Computed values

| compound | case | theory | remark | result |
|---|---|---|---|---|
| the reaction AlClI2* → AlClI* + I* on Al-terminated NiAl(100) | - | rev-vdW-DF2 | this method missed its lab check; no saddle, as the path falls straight to the products; the top lies below the separated reactants or products | energy of the proposed path's top above the adsorbed reactant -0.04 eV; energy of the proposed path's top relative to the gas-phase reactant -3.09 eV |
| reaction Ti(N(CH3)2)2Cl2* → Ti(N(CH3)2)2Cl* + Cl* on Si-terminated C49-TiSi2(021) (axes a < c < b) | - | RPBE//rev-vdW-DF2 | no saddle, as the path falls straight to the products; the reactant is unbound in this method, so this means little | energy of the proposed path's top above the adsorbed reactant 0.27 eV |
| reaction Hf(CH3)2(NH3)Cp2* → Hf(CH3)2Cp2* + NH3* on Hf/N-terminated HfN(100) | - | RPBE//rev-vdW-DF2 | an adsorbate's ring lies on the surface, and has nearly left its metal; no saddle was found on the path | energy of the proposed path's top above the adsorbed reactant 0.23 eV |
| Ni(PF3)2* → Ni(PF3)* + PF3* step on the Ni-terminated (100) facet of δ-Ni2Si, indexed with b < a < c | - | RPBE//rev-vdW-DF2 | no saddle, as the path falls straight to the products | energy of the proposed path's top above the adsorbed reactant 0.07 eV |
| elementary step Ta(CH3)3Cl2* → Ta(CH3)3Cl* + Cl* on the Cl-precovered (7.9 per nm²) Si-terminated TaSi2(10-12) surface | 1.53 nm² cell | optB88-vdW//rev-vdW-DF2 | the same calculation in rev-vdW-DF2 missed its lab check on clean surfaces' barriers; the surface itself rearranges; the layer rearranges into a lower form than its reference; the layer has a lower arrangement that the search missed; counts from the reactant's rearranged layer; the top may be too high, as its layer is in a higher form than the reactant's; may include a further rebuilding of the surface; no saddle was found on the path | energy of the proposed path's top above the adsorbed reactant 1.22 eV |
| the reaction Ir(CH2CHCH2)(CO)3* → Ir(CO)3* + CH2CHCH2* on Ir(111) precovered with 5.6 NH per nm² | 1.61 nm² cell | RPBE//rev-vdW-DF2 | a bond is so stretched that an adsorbate may be little more than its pieces; a ligand is bound by another atom than usual; the layer rearranges into a higher form than its reference, and a lower one may exist; an adsorbed state may be short-lived; the layer has a lower arrangement that the search missed; the barrier may be far too high, as the path may not begin at the reactant's lowest pose; the search may have missed a lower arrangement of the layer; the barrier may be far too high, as the top wasn't joined to the reactant; no saddle, as the path falls straight to the products | energy of the proposed path's top above the adsorbed reactant 1.11 eV |
| the reaction MoH2Cp2* → MoHCp2* + H* on Mo(321) precovered with 10.8 NH per nm² | 1.67 nm² cell | RPBE//rev-vdW-DF2 | a pose with a barely broken bond is lower; an adsorbed state may be short-lived; no saddle, as the path falls straight to the products; the reactant is unbound in this method, so this means little | energy of the proposed path's top above the adsorbed reactant 2.49 eV |
| elementary step Mo(CO)3* → Mo(CO)2* + CO* over Mo/Si-terminated MoSi2(110) (tetragonal phase) | - | RPBE//rev-vdW-DF2 | no saddle, and the path may rise further | energy of the proposed path's top above the adsorbed reactant 0.45 eV |
| reaction Cu(hfac)(vtms)* → Cu(vtms)* + hfac* on Al-terminated θ-CuAl2(001) precovered with 5.5 C2H5 per nm² | 1.83 nm² cell, hfac: hexafluoroacetylacetonate, vtms: vinyltrimethylsilane, SiC5H12 | optB88-vdW//rev-vdW-DF2 | the same calculation in rev-vdW-DF2 missed its lab check on clean surfaces' barriers; the surface itself rearranges; it may split as it lands; the layer rearranges into a higher form than its reference, and a lower one may exist; no saddle was found on the path | energy of the proposed path's top above the adsorbed reactant 1.18 eV |
| the reaction Al(C2H5)I* → Al(C2H5)* + I* on Al-terminated D023-ZrAl3(110) | - | rev-vdW-DF2 | this method missed its lab check; no saddle was found on the path | energy of the proposed path's top above the adsorbed reactant 0.00 eV |
| the reaction IrF* → Ir* + F* on Al/Ir-terminated IrAl(110) precovered with 15.6 Al per nm² | 1.02 nm² cell | optB88-vdW//rev-vdW-DF2 | the same calculation in rev-vdW-DF2 missed its lab check on clean surfaces' barriers; no saddle, as the path falls straight to the products | energy of the proposed path's top above the adsorbed reactant 0.18 eV |
| reaction AlCl3* → AlCl2* + Cl* on Al-terminated γ-TiAl(110) precovered with 3.7 CH3CH(CH3)O per nm² | 1.37 nm² cell | rev-vdW-DF2 | this method missed its lab check on clean surfaces' barriers; the layer rearranges into a higher form than its reference, and a lower one may exist; an adsorbed state may be short-lived; the search may have missed a lower arrangement of the layer; no saddle, as the path falls straight to the products | energy of the proposed path's top above the adsorbed reactant 0.05 eV |